Q: What does r²SCAN give for antisite Sb on the Ga sublattice (SbGa) in GaSb (N↑ − N↓ equivalent to 1 μB at q = +1 and 0 μB at q = 0) (remark: one charge would lose its carrier to a band; such values missed their lab check)?
A: The PL FWHM (0 K, hole capture, initial charge 0) is 0.06 eV.

Q: What does r²SCAN with half a core hole give for an O atom (of a hydroxyl; neighbours Zn at 2.01 Å (which has 4 O), Ga at 2.01 Å (5 O); H at 0.966 Å; 0.97 Å from the defect) at interstitial H (charge +1; as a hydroxyl; nearest metals Ga at 2.4 Å, Ga at 2.4 Å, Zn at 2.4 Å, Ga at 2.8 Å and Zn at 3.1 Å) in amorphous In-Ga-Zn oxide (In:Ga:Zn = 1:4:1) (1 eV broadening, energy scale calibrated to ZnO's measured peak) (remark: not checked against measurements; a learned potential made the glass)?
A: The X-ray absorption cross-section σ at O K-edge peak 1 of 3 is 1.49 Mb, the O K-edge absorption cross section at the 2nd of 3 peaks is 0.81 Mb and the photoabsorption cross-section σ at the 3rd of 3 O K-edge peaks is 0.83 Mb.

Q: What does r²SCAN molecular dynamics give for the recoil ejection of HfCl from the surface of rearranged form of bare monoclinic HfO2(001), then modified (added HCl: 5.7 per nm²) (outward-normal kick to HfCl (5× Hf-O, 1× Hf-Cl surface bonds, Hf at −2.21 Å relative to the highest atom), 1.06 nm² cell area, 0 K, one trajectory, 15.44 eV recoil) (remark: may be off, as the trajectory didn't conserve energy well)?
A: The potential energy gain after 162.95 fs is 10.07 eV, the potential energy gain after 220.01 fs is 10.09 eV, the potential energy gain after 279.72 fs is 10.25 eV and the potential energy gain after 339.57 fs is 10.15 eV.

Q: What does r²SCAN+rVV10 on rescaled r²SCAN geometries give for an interstitial He atom (He_i) in W (Pm-3n, no. 223) (competing low-energy geometry, He–W coordination number 4, d(He–nearest ideal W site) = 1.61 Å) (remark: not checked against measurements)?
A: The energy relative to the most stable r2SCAN site (He with 4 W neighbors) excluding zero-point energy is 0.08 eV.

Task: estimate the GGA-PBEsol result for polar o-HfO2 co-doped on the cation sublattice with Mg (6.25%) and Mo (6.25%) (at zero stress, single quasirandom Hf28Mg2Mo2O64 supercell without domain walls, tensor axes: 1 long axis, 3 along P (P = 0 in fluorite)) (remark: not checked against measurements).
Answer: elastic constant C44 82 GPa, elastic constant C55 79 GPa and elastic constant C66 116 GPa

Task: estimate the r²SCAN+rVV10 result for the band of the bend of SiH bonded to three Si (2 modes per cell) at the reacting site after the step Si2H6(g) → Si2H5* + H* (at neighbouring atoms of two dimers in one row (bare Si and bare Ge)) on clean 2×1-reconstructed Si(001) surface (2.4 nm² supercell) (remark: not checked against measurements; the product may have lower forms).
Answer: per-cell infrared absorption intensity for light polarized normal to the surface 0.2 km/mol

Q: What does transition-state theory on rev-vdW-DF2//r²SCAN+rVV10 give for the reaction C2H2(g) → C2H2* (addition to dangling bonds; one C atom bonds to the bare site) at a bare Si atom on 3C-SiC(001)-2x1, H-covered except at the site (H on an adjacent Si, 1.52 nm² surface cell) (remark: r2SCAN+rVV10 missed its lab check on barriers)?
A: The lg(r/s⁻¹) per free surface site, gas → TS, 1 Torr, 1100 °C is 4.1, the lg(r/s⁻¹) per free surface site, gas → TS, 1 Torr, 1350 °C is 4.1 and the lg(r/s⁻¹) per free surface site, gas → TS, 1 Torr, 1600 °C is 4.2.

Q: What does HSE06 ΔSCF on r²SCAN geometries give for Cu at the In position (CuIn) in InP (charge -2, atom: P with 1 Cu at 2.30 Å and 3 In at 2.53 to 2.54 Å, 2.3 Å from the defect) (remark: such values missed their lab check, which had only other elements; one k-point can split like atoms by about 0.3 eV)?
A: The P 2p core-level shift (CLS) referenced to the ideal bulk crystal is -0.78 eV.

Q: What does PBEsol on HSE06 geometries give for Be at the B position complexed with Be at the B position (BeB–BeB) in hexagonal BN (at the measured lattice, charge 0, spin 1, about C1 symmetry, nucleus: N with 1 B at 1.42 Å and 2 Be at 1.59 to 1.60 Å, with the most spin)?
A: The a_iso(¹⁴N) is 6.03 MHz, the dipolar hyperfine coupling T of ¹⁴N (A∥ = A_iso + 2T) is 14.0 MHz, the quadrupolar coupling constant C_Q for nitrogen-14 is 4.57 MHz and the integrated spin magnetization in the atom's Voronoi volume is 0.586 electrons.

Task: estimate the PBEsol on r²SCAN geometries result for an extra W atom in amorphous LaAlO3 (charge 0, mean over cells) (remark: not checked against measurements; a learned potential made the glass).
Answer: activation barrier for moving 10 Å from the ground-state site 2.61 eV

Task: estimate the r²SCAN result for AlP (F-43m) at a substitutional Cd doping level of 7.6×10²⁰ cm⁻³ (Al-site dopant fraction x = 3.12%) (neutral dopants arranged periodically, fixed undoped r2SCAN cell, without spin-orbit interaction) (remark: the same calculation in HSE06 missed its lab check).
Answer: calculated host band gap change from the same number of free holes alone (jellium countercharge, no dopant atoms) 0.027 eV, optical effective mass of the undoped host with the same number of holes in a jellium background 0.645 mₑ and unscreened plasma energy of the undoped host at the same hole concentration with a jellium background 1.27 eV

Task: estimate the HSE06 result for O vacancy in the vicinity of the a-SiO2/a-ZrO2 interface (d = 1.3 Å from interface 2 into a-ZrO2, local coordination 3 × Zr) (remark: one site in one model; the glass itself may hold the carrier; the defect moves or rebonds away from this site; a nearby site is lower; a lower state of another sort isn't counted; a lower structure may be missing; this method missed its lab check).
Answer: (+2/0) charge transition level above the VBM of amorphous ZrO2 4.60 eV, CTL (+2/0) depth below the a-ZrO2 CBM 0.46 eV, (+2/0) charge transition level above the VBM of amorphous SiO2 5.08 eV and CTL (+2/0) depth below the a-SiO2 CBM 2.39 eV

Q: What does ωB97M-V/SMD//B3LYP-D4 give for the wet-chemical oxidation of the Ge-Si bond in native-oxide-capped SiGe (Ge(OSiH3)2(SiH3)-SiH3 cluster) by aqueous H2O2 (3 additional explicit water molecules, 1 M etchant, stepwise oxidation) (remark: this method missed its lab check; the change with temperature is unreliable; ωB97M-V's barriers for Ge and SiGe are far above those from measured etch rates)?
A: The maximum Gibbs energy rise from the reactants or any minimum to a later transition state at 80 °C is 95.8 kJ mol⁻¹ and the lg(k/s⁻¹) per bond from Eyring theory at 80 °C and c(etchant) = 1 mol/L is -1.3.

Task: estimate the harmonic transition-state theory on r²SCAN+rVV10//rev-vdW-DF2 result for the elementary step CH3CH2I* ⟶ C2H5* + I* on an Ir(111) surface precovered with hexafluoroacetylacetonate at 1.9 nm⁻² (1.61 nm² cell, hfac: hexafluoroacetylacetonate) (remark: the same calculation in rev-vdW-DF2 missed its lab check on clean surfaces' barriers; further bonds break past the saddle).
Answer: log10(k_f/s⁻¹) at 200 °C 9.8, log10(k_f/s⁻¹) at 300 °C 10.3, log10(k_f/s⁻¹) at 400 °C 10.6 and log10 k_b (s⁻¹ per site, unit coverages) at 300 °C 0.3

Task: estimate the GGA-PBEsol result for a rocksalt SrO/BaO (111) superlattice (cation planes per layer: 2/2, stress: 0, space group: R-3m, axes: pseudocubic, a ≤ b ≤ c) (remark: the same calculation in PBEsol on the r2SCAN+rVV10 structure missed its lab check).
Answer: ε_∞ along a 4.12, ε^∞_bb 4.12 and c-axis electronic dielectric constant 4.12

Task: estimate the r²SCAN on r²SCAN+rVV10 geometries result for a surface Ru atom (bonded to 9 Ru, and to Cl of the adsorbate; 1.2 Å below the adsorbate-free surface's top heavy atom; one of 3 alike) beside the adsorbed product of the step Si2Cl6 → SiCl3* + SiCl3* (SiCl3 = trichlorosilyl) on Ru(0001)-(2×2) with 0.25 ML of O in hcp sites (surface coverage 0.99 nm⁻²) (remark: the product may have lower forms).
Answer: ground-state Bader charge of Ru 0.10 e, atoms-in-molecules (AIM) charge on Ru with the core vacancy present and its charge counted -0.19 e and CLS_max − CLS_min for Ru 3d5/2 over like atoms (initial state) 0.17 eV